DFT results

With r²SCAN, we obtain for magnesium acetylide (P4_2/mnm, No. 136) a volume per atom of 12.7 Å³/atom.
With r²SCAN, we obtain for HfTi2Cu (P4/mmm, No. 123) a volume per atom of 17.0 Å³/atom.
Calculations on Co6Al5Si (Cmmm, No. 65) with r²SCAN yield a volume per atom of 11.2 Å³/atom.
Calculations on Ge2O3 (R-3c, No. 167) with HSE06 yield a volume per atom of 17.3 Å³/atom.
With r2SCAN+U, we obtain for MgNiP2O7 (P1, No. 1) a volume per atom of 10.7 Å³/atom.
Calculations on Nb2BeSi3 (Amm2, No. 38) with r²SCAN yield a volume per atom of 14.2 Å³/atom.
Calculations on Cd5GeAs2S4 (P-4m2, No. 115) with r²SCAN yield a volume per atom of 25.4 Å³/atom.
Calculations on Ta2Co2InSb (P-4m2, No. 115) with r2SCAN+rVV10 yield a volume per atom of 17.1 Å³/atom.